hydroxylated m-ZrO2(-111) with 4.5 bridging OH/nm², reaction Ru(tmm)(CO)3 → Ru(tmm)(CO)2* + CO (Ru(tmm)(CO)3 = tricarbonyl(trimethylenemethane)ruthenium) at a full inhibitor layer of trimethoxy(propyl)silane (bound by Si(nPr)(OMe)3 + H* → SiC5H13O2* + CH4O; 2.3 per nm²), less one molecule per cell,, 1.33 nm² surface unit cell / r²SCAN+rVV10 / transition-state Bader charge of the reacting O atom -1.24 e / transition-state Bader charge of the reacting Ru atom 0.86 e / transition-state Bader charge of the reacting C atom 1.18 e
STO (space group Pm-3m), cubic perovskite structure, in tension along [111], other stresses relaxed / DFT-r2SCAN (remark: in r2SCAN the structure is unstable, or nearly so, even before it's strained; run without spin, though a magnetic state lies lower at the highest stress) / interatomic distance of the most elongated Sr-O neighbor pair at 0% strain in tension 2.762 Å / interatomic distance of the most elongated Sr-O neighbor pair at 1% strain in tension 2.779 Å / interatomic distance of the most elongated Sr-O neighbor pair at 2.5% strain in tension 2.803 Å / interatomic distance of the most elongated Sr-O neighbor pair at 5% strain in tension 2.845 Å / interatomic distance of the most elongated Sr-O neighbor pair at 7.5% strain in tension 2.888 Å / interatomic distance of the most elongated Sr-O neighbor pair at 10% strain in tension 2.932 Å
α-quartz SiO2 (space group P3221), B on Si's site next to a vacancy of O, net spin 1 μB at charge 0 and 0 μB at charge -1 / DFT-r2SCAN (remark: the pair isn't bound at some charges; this method missed its lab check) / acceptor level (0/-1) above E_v 4.47 eV / acceptor level (0/-1) below E_c 2.14 eV
O vacancy near the interface of a SiO2 layer on top of Si3N4, d = 2.6 Å from interface 2 into a-SiO2, local coordination 2 × Si / HISS (remark: one site in one model; shallow levels aren't counted) / equilibrium charge state for E_F = E_VBM of a-Si3N4 2 e / stable charge state at the CBM of amorphous Si3N4 0.00 e
the gas-phase dissociative ionization e⁻ + GaMe(iPr) → GaMe + iPr⁺ + 2 e⁻ / r²SCAN-D4//ωB97X-D3(BJ) (remark: not checked against measurements) / thermodynamic threshold (T = 0 K) 8.43 eV
C2H5 on Ru(0001) / r²SCAN+rVV10//rev-vdW-DF2 (remark: the same calculation in rev-vdW-DF2 missed its lab check) / formation energy referenced to gas-phase CH4 and H2 0.72 eV
reactant-side complex (C6H5NH2 + Si(OCH3)(OSiH3)3 → CH3OH + Si(OSiH3)3(NHC6H5), gas phase), singlet; second reactant: a molecular model of a methoxy group; surface modeled: silica / ωB97X-D3(BJ) / H–N separation for the bond that undergoes scission in the reaction 1.01 Å / Mayer bond order of the H–N bond broken in the reaction 0.95 / Si–O separation for the bond that undergoes scission in the reaction 1.63 Å / Mayer bond order of the Si–O bond broken in the reaction 1.21 / hydrogen–oxygen distance for the bond that the reaction forms 2.26 Å / Mayer bond order of the new H–O bond made by the reaction 0.00
non-crystalline In–Ga–Zn oxide with [In]:[Ga]:[Zn] = 3:1:1, Zn atom (bonded to 4 O; 2.38 Å from the defect) at interstitial H (charge +1; as a hydroxyl; nearest metals Zn at 2.4 Å, Zn at 2.4 Å, In at 2.6 Å, Zn at 2.8 Å and Zn at 2.9 Å) / DFT-r2SCAN (remark: such values missed their lab check; a learned potential made the glass) / C_Q (e²qQ/h) of ⁶⁷Zn 22.9 MHz / quadrupole asymmetry parameter η 0.23
W(110) bearing 8.0 terrace F per nm², etch step *WF5 + *F → WF6(g) (the W is an adatom, and takes F from the terrace), surface unit cell of 1.13 nm² / transition-state theory on RPBE//r²SCAN+rVV10 (remark: not checked against measurements; a higher saddle may lie on the way; the products lie above the transition state) / log10 of the rate constant of the barrier-crossing step at 25 °C, with k in s⁻¹ -16.0 / log10 of the rate constant of the barrier-crossing step at 250 °C, with k in s⁻¹ -3.8 / log10 of the rate constant of the barrier-crossing step at 600 °C, with k in s⁻¹ 2.6
Li-Hf co-doped wurtzite AlN with 12.5% Li and 25% Hf on the cation sites, cell and ions relaxed to zero stress, single Al30Hf12Li6N48 SQS cell / DFT (LDA) (remark: not checked against measurements) / unit-cell dimension a 3.282 Å / unit-cell edge c 4.782 Å
wurtzite GaN with 8.33% Lu on the cation sublattice, (0001) epitaxial film, -2% biaxial strain, alloy modeled by one Ga44Lu4N48 SQS / HSE06 on r²SCAN+rVV10 geometries (remark: this method missed its lab check) / calculated E_g (counting any defect levels) 3.39 eV
atomic Ni adsorbed on Al/Ni-terminated NiAl(110) precovered with 6.4 Al(CH3) per nm², 0.94 nm² surface supercell / r²SCAN+rVV10//rev-vdW-DF2 (remark: the same calculation in rev-vdW-DF2 missed its lab check on clean surfaces) / formation energy against Ni(s) -0.46 eV / ΔΔE_ads vs. clean surface (positive = weaker binding) -1.66 eV
clean Mo(110) surface, reaction Mo(cht)(CO)3 → Mo(cht)(CO)3* (between the inhibitors; Mo(cht)(CO)3 = tricarbonyl(cycloheptatriene)molybdenum) at a full inhibitor layer of ethanol (bound by EtOH → C2H5O* + ½ H2; 5.9 per nm²), 1.54 nm² surface unit cell / optB88-vdW//r²SCAN+rVV10 (remark: not checked against measurements; the inhibitors move aside, over an unknown barrier) / ΔE_r for forming the adsorbed products from the non-interacting reactants -2.04 eV
Si(001)-(2×1) with H on the surrounding sites and one subsurface Ga atom right under the reaction site, reaction B2H6(g) → BH3* + BH3(g) (dissociative adsorption) at the two atoms of one dimer (bare Si and bare Si), surface cell area 2.36 nm² / RPBE//r²SCAN+rVV10 (remark: r2SCAN+rVV10 missed its lab check on barriers; a lower path may exist; no saddle was found) / activation barrier relative to the adsorbed state 1.09 eV / overall activation energy, largest rise from any state to a later one, with desorption included 1.29 eV
wurtzite ZnO with 33.3% Be on the cation sublattice, cell and ions relaxed to zero stress, single Zn32Be16O48 SQS cell / DFT-HSE06 (remark: not checked against measurements) / electromechanical coupling coefficient k_t² 3.5 %
RhCl3/RhSi(011) (MnP-type, Si-terminated, axes b < a < c) / RPBE//rev-vdW-DF2 (remark: the same calculation in rev-vdW-DF2 missed its lab check on binding energies; some starts fell apart, so it may be short-lived) / harmonic Gibbs free energy of adsorption at 10 Pa and 200 °C -1.94 eV / harmonic Gibbs free energy of adsorption at 10 Pa and 300 °C -1.66 eV / harmonic Gibbs free energy of adsorption at 10 Pa and 400 °C -1.38 eV